crystal & symmetry & measured & theory & density [g/cm³] & mean distance to the nearest neighbour [Å] & lattice constant a [Å] & lattice constant c [Å] & mean distance from the Cr site to its 6 nearest neighbours [Å] \\
\hline
chromium(IV) oxide & R3m, #160 & CrO2 (tetragonal, P42/mnm): density = 4.89 g/cm³ (298 K) & r2SCAN+D3(BJ) & 4.897 & 1.886 & 2.596 & 14.64 & 1.886 \\